DFT results

According to DFT (r2SCAN), neutral antisite Se on the S sublattice in monoclinic P1 S1 Sc4 Se2 [P2/m] (supercell size: 32 atoms, reference: pure elements) has a formation energy of 0.68 eV.
At the DFT (r2SCAN) level, the neutral Al vacancy in tetragonal Al4 Ca3 Pd4 [I-42m] (supercell size: 33 atoms, reference: pure elements) shows a formation energy of 1.62 eV.
According to DFT-PBEsol, neutral antisite Ge on the B sublattice in tetragonal B2 Cr5 Ge1 [I4/mcm] (supercell size: 32 atoms, reference: pure elements) has a formation energy of 2.74 eV.
According to SCAN+rVV10, a neutral Sc interstitial in orthorhombic Sc3 Se1 [Pnma] (32-atom supercell, Se-rich conditions) (remark: doubtful: it includes the strain energy of another functional's geometry) has a formation energy of 3.77 eV.
At the DFT-PBEsol level, a neutral Y interstitial in Y8Ni [P-62m] (27-atom cell, Ni-rich) shows a formation energy of 1.98 eV.
According to MACE-MPA-0 (machine-learned potential), neutral antisite Zr on the Ga sublattice in hexagonal Ga1 N2 Sn1 Zr4 [P-6m2] (supercell size: 32 atoms, reference: pure elements) has a formation energy of 1.38 eV.
At the DFT-PBEsol level, neutral antisite In on the Sc sublattice (site 1 of 2) in hexagonal C2 Ge1 In1 Sc4 [P-6m2] (supercell size: 32 atoms, reference: pure elements) shows a formation energy of 2.41 eV.
At the GAM level, a neutral Rh-on-Ir antisite in TaMnIrRh [I-4m2] (32-atom cell, from the pure elements) (remark: doubtful: it includes the strain energy of another functional's geometry) shows a formation energy of 0.09 eV.
According to DFT (LDA), the neutral Sb vacancy (site 2 of 3) in rhombohedral As4 Ga8 P1 Sb3 [R3m] (supercell size: 48 atoms, reference: pure elements) (remark: doubtful: it includes the strain energy of another functional's geometry) has a formation energy of 2.54 eV.
At the DFT (r2SCAN) level, the neutral In vacancy in rhombohedral In1 N1 Ti2 [R3m] (supercell size: 28 atoms, reference: pure elements) shows a formation energy of 1.83 eV.
According to hybrid DFT (HSE06), the neutral Sr vacancy (8-fold site) in tetragonal As1 Sr2 [I4/mmm] (30-atom supercell, As-rich conditions) (remark: doubtful: it includes the strain energy of another functional's geometry) has a formation energy of -1.81 eV.
At the DFT-PBEsol level, the neutral Rb vacancy (12-fold site) in tetragonal Na1 O2 Rb5 Te1 [P4/mmm] (supercell size: 36 atoms, reference: pure elements) shows a formation energy of 2.03 eV.
At the MACE-MPA-0 (machine-learned potential) level, a neutral Pd-on-Cu antisite (next to 4 Cu and 8 Pt) in Pt2PdCu3 [P4/mmm] (54-atom cell, from the pure elements) shows a formation energy of 0.32 eV.
According to vdW-DF2, neutral antisite Sb on the Ag sublattice (site 5 of 6) in orthorhombic Ag11 Cu1 Sb1 Sn3 [Pmm2] (supercell size: 32 atoms, reference: pure elements) (remark: doubtful: it includes the strain energy of another functional's geometry) has a formation energy of 1.96 eV.
According to DFT (r2SCAN), the neutral O vacancy (site 2 of 2) in tetragonal O6 Ti2 V1 [P4_2/mnm] (supercell size: 36 atoms, reference: pure elements) (remark: doubtful: it includes the strain energy of another functional's geometry) has a formation energy of 3.66 eV.
According to r²SCAN+SOC, neutral N at an interstitial site in hP16-WB3 (48-atom supercell, B-rich conditions) (remark: doubtful: it includes the strain energy of another functional's geometry) has a formation energy of 4.48 eV.
At the hybrid DFT (HSE06) level, a neutral P-on-Ga antisite (site 3 of 3) in In3Ga3P2As4 [P3m1] (48-atom cell, from the pure elements) (remark: doubtful: it includes the strain energy of another functional's geometry) shows a formation energy of 2.66 eV.
At the DFT (r2SCAN) level, neutral antisite In on the P sublattice (next to 1 Ga and 3 In) in orthorhombic As4 Ga1 In7 P4 [Pmm2] (supercell size: 32 atoms, reference: pure elements) (remark: doubtful) shows a formation energy of 2.34 eV.
According to DFT-PBEsol, the neutral Ga vacancy (site 1 of 3) in tetragonal Ba2 Ga4 Pd1 Zn3 [P-4m2] (supercell size: 30 atoms, reference: pure elements) has a formation energy of 0.99 eV.
According to PET-OMat-S (machine-learned potential), the neutral Ti vacancy (site 2 of 4) in trigonal Hf1 Se5 Te5 Ti4 [P3m1] (supercell size: 45 atoms, reference: pure elements) (remark: doubtful: it includes the strain energy of another functional's geometry) has a formation energy of 5.57 eV.
According to DFT (r2SCAN), a neutral Cl interstitial in Fr2MoOCl5 [I4mm] (36-atom cell, from the pure elements) has a formation energy of 1.17 eV.
At the DFT (r2SCAN) level, the neutral Al vacancy in monoclinic Al1 B1 Ga1 N3 [P2_1] (supercell size: 36 atoms, reference: pure elements) shows a formation energy of 8.03 eV.
At the DFT-PBEsol level, a neutral Au interstitial in MgAu6In [P-6m2] (24-atom cell, from the pure elements) shows a formation energy of 2.07 eV.
According to r²SCAN+SOC, neutral H at an interstitial site in orthorhombic ordered AlAs0.5Sb0.5 [Pmm2] (supercell size: 48 atoms, reference: pure elements) (remark: doubtful: it includes the strain energy of another functional's geometry) has a formation energy of 1.37 eV.
According to DFT (r2SCAN), the neutral Sr vacancy (5-fold site) in orthorhombic O3 Sn1 Sr1 [C222_1] (supercell size: 40 atoms, reference: pure elements) has a formation energy of 9.39 eV.
At the MACE-MPA-0 (machine-learned potential) level, the neutral O vacancy in rhombohedral C1 Cs1 O3 [R-3c] (supercell size: 40 atoms, reference: pure elements) shows a formation energy of -0.05 eV.
At the rev-vdW-DF2 level, the neutral Se vacancy in trigonal Nb2 S1 Se1 Te2 [P3m1] (supercell size: 24 atoms, reference: pure elements) (remark: doubtful: the cells may differ in a second way, such as a distortion that only some of them made, so their differences needn't come from the stated change) shows a formation energy of 2.58 eV.
At the DFT (r2SCAN) level, a neutral Ba interstitial in trigonal Ba1 Ge1 O6 Os1 [P312] (supercell size: 27 atoms, reference: pure elements) shows a formation energy of -1.31 eV.
According to DFT-PBEsol, neutral antisite Br on the Nb sublattice in tetragonal Br5 Fr2 Nb1 Se1 [I4mm] (supercell size: 36 atoms, reference: pure elements) has a formation energy of 6.41 eV.
At the PET-OMat-S (machine-learned potential) level, the neutral Au vacancy in tetragonal Au1 In1 Rh2 [P4/mmm] (supercell size: 32 atoms, reference: pure elements) shows a formation energy of 1.74 eV.
At the DFT-PBEsol level, the neutral Ge vacancy in hexagonal Bi1 C2 Ge1 Sc4 [P-6m2] (supercell size: 32 atoms, reference: pure elements) shows a formation energy of 1.64 eV.
At the DFT-PBEsol level, the neutral Na vacancy in post-perovskite NaZnF3 (supercell size: 30 atoms, reference: pure elements) (remark: doubtful) shows a formation energy of 5.44 eV.